First-principles data

- Pd$_{2}$TeSe$_{6}$ (P$\bar{3}$1m, trigonal): TM heat of formation -0.16 eV per atom
- Ir$_{2}$HfY (P4/mmm, tetragonal): rev-vdW-DF2 heat of formation -0.92 eV per atom
- MoCrSi$_{3}$C$_{5}$ (R3m, rhombohedral): DFT (r2SCAN) heat of formation 0.06 eV per atom
- Al$_{6}$WTi (C2/m, monoclinic): DFT (PBEsol) heat of formation -0.29 eV per atom
- PbGeSi (P$\bar{3}$m1, trigonal): DFT (PBEsol) heat of formation 0.18 eV per atom
- SnPt$_{6}$Ta (P4/mmm, tetragonal): rSCAN (remark: doubtful: it includes the strain energy of another functional's geometry) heat of formation -0.56 eV per atom
- Pt$_{5}$Mo$_{3}$ (Pmm2, orthorhombic): hybrid DFT (HSE06) heat of formation -0.25 eV per atom
- NiCo (P$\bar{3}$m1, trigonal): DFT (r2SCAN) heat of formation -0.02 eV per atom
- CdPt$_{2}$Sc (Fm$\bar{3}$m, cubic): SevenNet-l3i5 (machine-learned potential) heat of formation -0.84 eV per atom
- Au4MnTe4 (I-42m): MACE-MPA-0 (machine-learned potential) heat of formation -0.08 eV per atom
- HfGeO$_{4}$ (I$\bar{4}$m2, tetragonal): DFT (PBEsol) (remark: doubtful: two programs disagree under PBEsol) heat of formation -2.54 eV per atom
- Zr3TiSe8 (Cmmm): DFT (r2SCAN) heat of formation -1.36 eV per atom
- Pb4CdSeTe4 (I4/mmm): DFT (r2SCAN) heat of formation -0.50 eV per atom
- C$_{6}$H$_{9}$BrN$_{2}$S$_{2}$ (C2/c, monoclinic): r2SCAN+rVV10 (remark: doubtful: it includes the strain energy of another functional's geometry) heat of formation -0.10 eV per atom
- Mg3Au4Ga (P4/mmm): MACE-MPA-0 (machine-learned potential) heat of formation -0.49 eV per atom
- CrCaO$_{2}$ (P4/mmm, tetragonal): DFT-LDA (remark: not the ground state; doubtful) heat of formation -2.65 eV per atom
- NbSc$_{2}$LiO$_{6}$ (P2$_{1}$/c, monoclinic): DFT (r2SCAN) heat of formation -3.27 eV per atom
- ZnFe$_{6}$Ge (P4/mmm, tetragonal): MACE-MPA-0 (machine-learned potential) heat of formation -0.02 eV per atom
- Al$_{4}$NiLu$_{2}$Si$_{2}$ (I4/mmm, tetragonal): hybrid DFT (HSE06) (remark: doubtful: it includes the strain energy of another functional's geometry) heat of formation -0.62 eV per atom
- Fe$_{2}$LaGe (P6$_{3}$/mmc, hexagonal): DFT-LDA (remark: doubtful: it includes the strain energy of another functional's geometry) heat of formation -0.24 eV per atom
- CdMg$_{2}$O$_{3}$ (P2/m, monoclinic): MACE-MPA-0 (machine-learned potential) heat of formation -2.18 eV per atom
- Hf$_{3}$TiS$_{6}$Se$_{2}$ (R$\bar{3}$m, rhombohedral): hybrid DFT (HSE06) (remark: doubtful: it includes the strain energy of another functional's geometry) heat of formation -1.59 eV per atom
- VW$_{2}$S$_{5}$Te (P3m1, trigonal): rVV10 heat of formation -0.73 eV per atom
- AlGaPAs (Pmm2, orthorhombic): DFT (PBEsol) heat of formation -0.42 eV per atom